First-principles data

## orthorhombic Sc3GeSe2 (space group Immm), +3% uniaxial strain along [100], other dimensions held
DFT-LDA results
density of electronic states g(E) within roughly 0.2 eV on either side of the Fermi level: 0.374 states/eV per atom
total energy per atom referenced to zero strain: 8.581 meV atom⁻¹
uniaxial tensile stress (negative in compression): 4.542 GPa

## tetragonal YScInN3 (space group I4mm), -0.8% biaxial strain in the (001) plane
r2SCAN meta-GGA results
total energy per atom referenced to zero strain: 1.733 meV atom⁻¹
mean biaxial stress (tension positive): -2.605 GPa

## MgHgZn2Te4 (space group P-4m2)
r2SCAN meta-GGA results
minimum optical phonon frequency ω_min at the Γ point (imaginary modes negative): 26.65 1/cm

## tetragonal V3Al (space group P4/mmm)
r²SCAN+rVV10 results
volume per atom: 13.7 Å3/atom